Simulation summary

Compound & Space group & Case & Theory & Remark & Result \\
\hline
orthorhombic Hf$_{2}$O$_{8}$PbSi & Cmm2 & - & BEEF-vdW & - & calculated bandgap 1.06 eV \\
La2Ni2GeSi & P-6m2 & - & SG4 & - & D(E) averaged from about 0.2 eV below to about 0.2 eV above E$_{F}$ 0.965 states/eV per atom \\
cubic Cu$_{2}$MgSc & Fm$\bar{3}$m & - & DFT-LDA & - & D(E) averaged from about 0.2 eV below to about 0.2 eV above E$_{F}$ 0.660 states/eV per atom; average band velocity magnitude at E$_{F}$ 5.021 10⁵ m/s \\
orthorhombic AgSr$_{2}$ & Pnnm & - & MACE-MPA-0 (machine-learned potential) & - & atomic volume 44.2 Å³ per atom \\
rhombohedral CGeSi$_{8}$ & R3m & - & PET-OMat-S (machine-learned potential) & - & atomic volume 18.6 Å³ per atom \\
MnIrCo4 & F-43m & - & vdW-DF-cx & - & D(E) averaged from about 0.2 eV below to about 0.2 eV above E$_{F}$ 0.950 states/eV per atom; spin polarization near the Fermi level -59.16 %; largest on-site spin moment 3.330 Bohr magnetons \\
tetragonal PdPt$_{3}$ & I4/mmm & - & EAM (force field) & - & softest optical mode frequency at q = 0 (negative if unstable) 105.9 1/cm \\
tetragonal As$_{4}$BeGe$_{2}$Hg & I$\bar{4}$2m & - & DFT (PBEsol) & - & softest optical mode frequency at q = 0 (negative if unstable) 48.47 1/cm \\
rhombohedral F$_{6}$SbTl & R$\bar{3}$m & shear strain of +4.5% between the [1$\bar{1}$00] and [11$\bar{2}$0] directions & DFT (PBEsol) & - & strain-induced change in total energy 0.660 meV per atom; shearing stress (τ) 0.285 GPa \\
tetragonal AlGaSe$_{4}$Sr & P4/nbm & - & PET-OMat-S (machine-learned potential) & - & softest optical mode frequency at q = 0 (negative if unstable) 44.61 1/cm \\
tetragonal CCaNi & P4$_{2}$/mmc & fixed CaNiN cell & HSE12s & without LO-TO splitting & ω$_{max}$(Γ) 897 1/cm \\
tetragonal N$_{4}$Ti$_{3}$Zr & I4/mmm & - & PBEsol+DMFT & - & largest screened d-shell local moment in the paramagnetic phase 0.108 Bohr magnetons; largest instantaneous d-electron local moment 1.442 Bohr magnetons; mass enhancement factor 1.193 \\